Calculated properties

| crystal | functional | K0 [GPa] |
|---|---|---|
| B1 YP | LDA | 96 |